- W4Pt5Cu in P4/mmm, (110) surface, 7.7 Å film: HSE06 hybrid DFT WF 4.80 eV
- C₂CrTa in P4/mmm, (110) surface plane, d_slab = 8.6 Å: r2SCAN meta-GGA (remark: doubtful) WF 4.06 eV
- Ir₅Mo in C2/m, (010) surface plane, d_slab = 7.7 Å: r2SCAN+D3(BJ)-ATM WF 5.23 eV
- ZrPdGe in Pnma, (001) surface, 7.7 Å film: r2SCAN meta-GGA WF 3.61 eV
- CGaTi₂ in R3m, (112̄0) surface plane, d_slab = 4.6 Å: r2SCAN meta-GGA WF 3.52 eV
- HfNb₂Sn in P2₁/m, (010) surface plane, d_slab = 3.6 Å: SCAN+rVV10 WF 3.73 eV
- TiAuZn2 in F-43m, (110) surface, 11.0 Å film: DFT (PBEsol) WF 4.56 eV
- Co₂Ge₂Zr in I4/mmm, (100) surface plane, d_slab = 5.7 Å: r2SCAN meta-GGA WF 4.48 eV